We ran TM on Ba3Mg2ZnCu6 (C2/m) (remark: doubtful: it includes the strain energy of another functional's geometry) and found that its energy of mixing from BaMgCu2 and BaZnCu2 in the R-3m structure is 3.562 meV/atom.